[ωB97M-V//ωB97X-D3(BJ)] gaseous ZnMe(GeH3), name: (germyl)(methyl)zinc: Ge(4p) character of the hole left by vertical ionisation = 42 %, C(2p) character of the hole left by vertical ionisation = 36 %, H(1s) character of the hole left by vertical ionisation = 7 %, Ge(4s) character of the hole left by vertical ionisation = 4 %, fraction of the orbital vacated by vertical ionization not spanned by the occupied free-atom shells = 8 %, √⟨r²⟩ of the orbital emptied upon vertical ionization = 2.2 angstrom